## Y5Ag2In4 [Pbam, No. 55]
r²SCAN results
mean Bader basin volume V_Bader of Y: 17.8 Å3
mean Bader basin volume V_Bader of Ag: 27.4 Å3
mean Bader basin volume V_Bader of In: 33.3 Å3

## ZrMnAl [Imma]
r²SCAN results
site-projected magnetic moment of Zr: -0.66 μ_B
site-projected magnetic moment of Mn: 3.42 μ_B
site-projected magnetic moment of Al: -0.05 μ_B

## C18H15AlCl3P [P-1, No. 2]
r2SCAN+rVV10 results
E_f: -0.2 eV/atom

## RbK2CoH6 [Fm-3m, No. 225]
HSE results
computed smallest direct gap: 4.58 eV
computed band gap with SOC: 4.54 eV

## BaBiF7 [Pa-3, No. 205]
r²SCAN results
bulk elastic modulus: 51 GPa

## Sr2SnBiN [P4/mmm, No. 123]
r2SCAN+rVV10 results
EFG V_zz (Bi): -64.5 ×10²¹ V/m²
electric field gradient asymmetry η at the bismuth nucleus: 0.00
unsigned quadrupole coupling constant (QCC) of Bi: 658 MHz
position of the highest-frequency peak in the bismuth NQR spectrum: 110 MHz
EFG V_zz (N): 7.33 ×10²¹ V/m²
electric field gradient asymmetry η at the nitrogen nucleus: 0.00

## Ta7Mo [R-3m, No. 166]
r²SCAN results
mean Bader basin volume V_Bader of Ta: 17.6 Å3
mean Bader basin volume V_Bader of Mo: 18.7 Å3

## La3Mg3Ir2Pd [P-62m, No. 189]
r²SCAN results
Re(ε) at 633 nm: -2.1
absorptive part ε_2 of the complex permittivity for 633 nm light: 17

## Na5Os3O12 [P31m, No. 157]
r²SCAN results
N_5d(E_F) of Os in states/(eV·Os atom): 0.68
N_2p(E_F) of O in states/(eV·O atom): 0.12

## KCuSe [P63/mmc]
r²SCAN results
electronic band gap at the r2SCAN level without SOC: 0.61 eV

## GeV2O6 [P-1, No. 2]
r2SCAN+U results
bulk elastic modulus: 153 GPa

## Li2Mn2(SO4)3 [C2/c]
r2SCAN+U results
ΔE_hull: 13 meV/atom
D_calc: 2.97 g cm⁻³

## ZrNi4P2 [P42/mnm, No. 136]
r²SCAN results
electronic DOS at the Fermi energy: 0.82 per eV per atom

## AgInSn2Br6 [R3, No. 146]
r2SCAN+rVV10 results
ΔE_hull: 101 meV/atom
atomization energy per atom: 2.84 eV/atom
D_calc: 4.72 g cm⁻³
formation enthalpy with spin-orbit coupling: -0.667 eV/atom

## La2SnBi4 [I4/mmm]
r2SCAN+rVV10 results
mean Bader basin volume V_Bader of La: 24.6 Å3
mean Bader basin volume V_Bader of Sn: 29.1 Å3
mean Bader basin volume V_Bader of Bi: 37.9 Å3

## Rb2LaAcSe4 [P2/m, No. 10]
r2SCAN+rVV10 results
rubidium 4p occupation number per atom: 6.0
centroid of the occupied Rb 4p PDOS (E_VBM = 0): -9.99 eV
lanthanum 5d occupation number per atom: 1.7
lanthanum 4f occupation number per atom: 0.2
centroid of the occupied La 4f PDOS (E_VBM = 0): -0.51 eV
actinium 6d occupation number per atom: 1.8